Calculated properties

Ga3Li (Pm-3m) / PET-MAD-S 1.6 (machine-learned potential) / lowest ω_opt(Γ) (< 0 if imaginary): 75.31 cm-1
ScMnNi4In2 (R-3m) / MACE-MPA-0 (machine-learned potential) / heat of formation: -0.26 eV atom⁻¹
MgCuPCl (Pmm2), -1.5% uniaxial strain along [100] / DFT-PBE / average volume per atom: 22.6 Å^3/atom
CdSnSb2 (I-42d) / DFT-PBE (remark: doubtful: it includes the strain energy of another functional's geometry) / heat of formation: -0.03 eV atom⁻¹